formula, symmetry, case, functional, remark, highest optical phonon frequency at Γ [cm-1]
Fe2 Mn1, No. 164, -, PBEsol, without LO-TO splitting, 290
C8H12N4, No. 2, -, HSE06+D3(BJ), without LO-TO splitting, 3177
Co1 Cu1 Ru1 Ti1, No. 47, -, MACE-MPA-0 (machine-learned potential), doubtful: it relaxed to a cell whose proportions differ from the given one's by over 8%; without LO-TO splitting, 247
Al1 Co2 Rh1, No. 123, -, MACE-MPA-0 (machine-learned potential), without LO-TO splitting, 303
B2 AgCd, -, +1.5% (001) biaxial strain, PBEsol, without LO-TO splitting, 141
Bi2 Cs2 Pt1, No. 63, -, PBEsol, without LO-TO splitting, 174
H4MnSb3NS6, R3, -, PBEsol, without LO-TO splitting, 3215
Co4 Nb3 Ru5, No. 47, -, MACE-MPA-0 (machine-learned potential), without LO-TO splitting, 216
Hf3 In2 Ir2 Pd1 Zn1, No. 38, -, MACE-MPA-0 (machine-learned potential), without LO-TO splitting, 223
Co1 Mo1 Ti1, No. 44, -, PBEsol, without LO-TO splitting, 282
Hf2ZrV3N6, P-62m, -, PET-OMat-S (machine-learned potential), without LO-TO splitting, 645
Cr1 Ni3 S4, No. 215, -, r2SCAN, without LO-TO splitting, 474
Ta2Au9Ni, P4/mmm, -, EAM (force field), doubtful: it relaxed to a cell whose proportions differ from the given one's by over 8%; without LO-TO splitting, 143
Ag4 Pd2 Ti1, No. 12, -, PET-MAD-S 1.6 (machine-learned potential), without LO-TO splitting, 220
C6 Hf2 Ti7, No. 1, -, PET-OMAD-S (machine-learned potential), without LO-TO splitting, 706
C2 Ge1 Pb2 Sn1, No. 119, -, PET-OMat-S (machine-learned potential), without LO-TO splitting, 538
Se2 Sn1 Sr1, No. 123, -, MACE-MPA-0 (machine-learned potential), without LO-TO splitting, 151
Ca2 Pt3 Rh1, No. 166, -, PBEsol, without LO-TO splitting, 245
C6H9InF3NO, P21/c, -, SevenNet-l3i5+D3(BJ) (machine-learned potential), without LO-TO splitting, 3488
krypton (Kr), No. 194, uniaxial [1-100] strain of -1%, LDA, without LO-TO splitting, 65
Bi1 La3 Sb3 Sc1, No. 38, -, PET-OMat-S (machine-learned potential), without LO-TO splitting, 172
C2 N2 Se1, No. 64, under an applied pressure of 6 GPa, r2SCAN+D3(BJ), without LO-TO splitting, 2293
Cu1 Ni2 Pt1 Ti4, No. 99, -, MACE-MPA-0 (machine-learned potential), without LO-TO splitting, 251
N4 Si1 Y2 Zn1, No. 121, -, SevenNet-0 (machine-learned potential), without LO-TO splitting, 696
Cu2HgSiSSe3, Cm, -, PBEsol, without LO-TO splitting, 456
Po1 Zr1, No. 194, uniaxial [1-100] strain of +1.5%, HSE06, without LO-TO splitting, 177
Sc2NiAg, P4/mmm, -, SevenNet-0 (machine-learned potential), without LO-TO splitting, 232
C28H22O2S4, No. 14, under an applied pressure of 1.5 GPa, rVV10, without LO-TO splitting, 3171
Sc3Cd2In, P4/mmm, -, PET-OMat-S (machine-learned potential), without LO-TO splitting, 194
HfTaGe, I4/mmm, -, HSE06, without LO-TO splitting, 240
Al2 As1 B1 N2, No. 156, -, SevenNet-0 (machine-learned potential), without LO-TO splitting, 903
Ta3Nb3Pt2, Pmm2, -, PET-OMat-S (machine-learned potential), without LO-TO splitting, 291